Computed values

At the DFT (LDA) level, ordered GaP0.8As0.2 (I-4m2) shows a calculated E_g of 1.32 eV. Experimentally, GaP0.8As0.2 (alloy, F-43m) has a band gap of 2.06 eV (polycrystal, indirect, photovoltaic and luminescence).
According to DFT-HSE06, CaCuO2 (P4/mmm) (+1.5% uniaxial strain along [110]) has a calculated E_g of 0.00 eV. Experiment gives unstrained CaCuO2 (P4/mmm) a band gap of 1.5 eV.
At the mBEEF level, W2MoGeC4 (P3m1) shows a calculated E_g of 0.00 eV.
According to mBJ, YGe2NbO8 (I-4) (lattice parameters set to ScGe2NbO8 values) has a calculated E_g of 3.85 eV.